Simulation summary

When an atomic O adlayer on the Ni/Si-terminated NiSi(010) surface (axes b < a < c, 5.2 O atoms/nm²) is calculated with rev-vdW-DF2 (remark: this method missed its lab check on pure metals), the average binding energy per O with μ_O = E(H2O, g) − E(H2, g), negative if exothermic is -1.21 eV.
When an atomic O adlayer on the Co/Si-terminated CoSi(100) surface (10.3 O atoms/nm²) is calculated with rev-vdW-DF2 (remark: this method missed its lab check on pure metals; the clean slab may be magnetic; metastable, as a structure with a displaced host atom lies lower), the average binding energy per O with μ_O = E(H2O, g) − E(H2, g), negative if exothermic is -0.23 eV.